DFT results

| formula | case | method | remark | result |
|---|---|---|---|---|
| 4H-SiC/SiO2 heterostructure formed on the polar faces (model no. 4) | regular C-C bond with added NH (charge 0; 0.1 Å into the 4H-SiC from the interface at the Si face (0001) of 4H-SiC; nearest its centre are N at 0.9 Å, C at 0.9 Å and H at 1.2 Å) in a stack | PBEsol on HSE06 geometries | atoms' shifts narrowly missed their lab check; one small model of the interface; a bond of the stack has broken; the named bond stays whole, and another breaks | defect-induced initial-state ΔEB(Si 2p) for one atom at a distance of 4.0 Å from the defect center 0.07 eV; defect-induced initial-state ΔEB(Si 2p) for one atom at a distance of 4.2 Å from the defect center 0.06 eV |
| Hf0.5Zr0.5O2 (orthorhombic, (100) orientation) on SiO2 (amorphous) | O vacancy with added 2 H (charge -2; 0.1 Å into the amorphous SiO2 from the interface; nearest its centre are Si at 1.0 Å, H at 1.4 Å and H at 1.5 Å) in a stack | PBEsol on HSE06 geometries | atoms' shifts narrowly missed their lab check; one small model of the interface; the alloy is an ordered stand-in | defect-induced initial-state ΔEB(Si 2p) for one atom at a distance of 3.9 Å from the defect center -0.86 eV |
| Si3N4 on polar-face GaN | N vacancy (charge 0; spin moment 1 μB; 3.4 Å into the amorphous Si3N4 from the interface at the Ga face (0001) of GaN; nearest its centre are Si at 1.5 Å, Si at 1.7 Å and Si at 1.8 Å) in a stack | PBEsol on HSE06 geometries | atoms' shifts narrowly missed their lab check; one small model of the interface | defect-induced initial-state ΔEB(Si 2p) for one atom at a distance of 1.5 Å from the defect center 0.46 eV; defect-induced initial-state ΔEB(Si 2p) for one atom at a distance of 1.7 Å from the defect center -0.09 eV; defect-induced initial-state ΔEB(Si 2p) for one atom at a distance of 1.8 Å from the defect center -0.09 eV; defect-induced initial-state ΔEB(N 1s) for one atom at a distance of 2.6 Å from the defect center 0.36 eV; defect-induced initial-state ΔEB(N 1s) for one atom at a distance of 2.7 Å from the defect center 0.09 eV; defect-induced initial-state N 1s binding-energy shift averaged over 3 atoms 2.8 Å from the defect center (lower-valued of 2 site types at that distance) 0.08 eV |
| HfO2 with an interfacial layer of SiO2 on Si0.75Ge0.25(001) strained to match silicon | Si dangling bond (backed by two Ge and one O) with added Br (charge 0; 0.6 Å into the amorphous SiO2 from the Si0.75Ge0.25/SiO2 interface at the channel's lower face; nearest its centre are Br at 1.1 Å, Si at 1.1 Å and O at 2.2 Å) in a stack | PBEsol on HSE06 geometries | atoms' shifts narrowly missed their lab check; one small model of the interface; the alloy is an ordered stand-in | defect-induced initial-state ΔEB(Si 2p) for one atom at a distance of 3.8 Å from the defect center 0.01 eV; defect-induced initial-state ΔEB(Si 2p) for one atom at a distance of 3.9 Å from the defect center 0.02 eV; defect-induced initial-state ΔEB(O 1s) for one atom at a distance of 3.9 Å from the defect center -0.07 eV; defect-induced initial-state ΔEB(O 1s) for one atom at a distance of 4.0 Å from the defect center -0.01 eV; defect-induced initial-state ΔEB(Si 2p) for one atom at a distance of 4.2 Å from the defect center -0.06 eV; defect-induced initial-state ΔEB(O 1s) for one atom at a distance of 4.3 Å from the defect center -0.04 eV |
| a-Al2O3 on a-SiO2 | O vacancy (charge +2; 4.8 Å into the amorphous SiO2 from the interface; nearest its centre are O at 2.5 Å, O at 2.6 Å and Si at 2.6 Å) in a stack | PBEsol on HSE06 geometries | atoms' shifts narrowly missed their lab check; one small model of the interface; atoms move off their sites | initial-state Si 2p BE shift due to the defect for the atom with the 2nd highest of 3 distinct values 3.9 Å from its center 1.00 eV; defect-induced initial-state Si 2p binding-energy shift for one atom 3.9 Å from the defect center (highest value among 3 site types at that distance) 1.39 eV; defect-induced O 1s core-level binding energy shift (initial-state approximation, mean of 2 atoms at 3.9 Å from the defect centre) 0.90 eV; defect-induced initial-state ΔEB(Si 2p) for one atom at a distance of 4.0 Å from the defect center 0.93 eV |
| a-HfO2 on a-SiO2 | interstitial H (charge -1; 1.5 Å into the amorphous SiO2 from the interface; nearest its centre are H at 0.0 Å, Si at 1.5 Å and O at 2.4 Å) in a stack | PBEsol on HSE06 geometries | atoms' shifts narrowly missed their lab check; one small model of the interface | defect-induced initial-state ΔEB(Si 2p) for one atom at a distance of 1.5 Å from the defect center -1.09 eV; initial-state O 1s core-electron binding energy shift (ΔCEBE) induced by the defect on one atom lying 2.4 Å from its centre, the lower in value of 2 classes at that radius -2.15 eV; defect-induced O 1s BE shift without final-state effects (one atom 2.4 Å from the defect center, higher signed value of the 2 site types there) -0.65 eV; defect-induced initial-state ΔEB(O 1s) for one atom at a distance of 2.5 Å from the defect center -0.38 eV; defect-induced initial-state ΔEB(Si 2p) for one atom at a distance of 2.5 Å from the defect center -0.85 eV; initial-state O 1s core-electron binding energy shift (ΔCEBE) induced by the defect on one atom lying 2.6 Å from its centre, the lower in value of 2 classes at that radius -0.60 eV |
| Si4O5N2 on (001) silicon | Si dangling bond (backed by three Si, a model of the Pb1 centre) with added SH (charge 0; 0.4 Å into the Si from the interface; nearest its centre are S at 0.8 Å, H at 1.2 Å and Si at 1.5 Å) in a stack | PBEsol on HSE06 geometries | atoms' shifts narrowly missed their lab check; one small model of the interface | defect-induced initial-state ΔEB(Si 2p) for one atom at a distance of 3.8 Å from the defect center 0.05 eV; defect-induced initial-state ΔEB(Si 2p) for one atom at a distance of 3.9 Å from the defect center 0.09 eV; defect-induced Si 2p core-level binding energy shift (initial-state approximation, mean of 2 atoms at 4.0 Å from the defect centre) 0.03 eV; defect-induced initial-state ΔEB(O 1s) for one atom at a distance of 4.4 Å from the defect center 0.07 eV; defect-induced initial-state ΔEB(Si 2p) for one atom at a distance of 4.8 Å from the defect center 0.07 eV |
| SiO2 on Si(001) (model 3) | Si vacancy with added H (charge -1; 3.0 Å into the Si from the interface; nearest its centre are H at 0.6 Å, Si at 1.7 Å and Si at 2.1 Å) in a stack | PBEsol on HSE06 geometries | atoms' shifts narrowly missed their lab check; one small model of the interface; atoms move off their sites | defect-induced initial-state ΔEB(Si 2p) for one atom at a distance of 1.7 Å from the defect center 0.13 eV; defect-induced initial-state ΔEB(Si 2p) for one atom at a distance of 2.1 Å from the defect center -0.47 eV; defect-induced initial-state ΔEB(Si 2p) for one atom at a distance of 2.5 Å from the defect center -0.08 eV; defect-induced initial-state ΔEB(Si 2p) for one atom at a distance of 2.7 Å from the defect center -0.35 eV; defect-induced initial-state ΔEB(Si 2p) for one atom at a distance of 3.2 Å from the defect center 0.49 eV; defect-induced initial-state ΔEB(O 1s) for one atom at a distance of 3.5 Å from the defect center -0.37 eV |